Simulation summary

At the DFT (LDA) level, a freestanding sheet of S2TaTe2Ti (ε_biax = +2% in plane) shows a workfunction of 4.97 eV.
At the rev-vdW-DF2 level, CdSe2Zn (space group P-3m1, trigonal) shows a wavenumber of the lowest-lying optical phonon at the Brillouin zone centre (negative if imaginary) of 18.93 1/cm.
According to DFT (PBE), Ge3Ni4Si (space group Pm, monoclinic) has a volume per atom of 13.4 Å^3/atom.
At the PBE+D3(BJ) level, MgZnO2 (space group R-3m) shows a volume per atom of 9.7 Å^3/atom.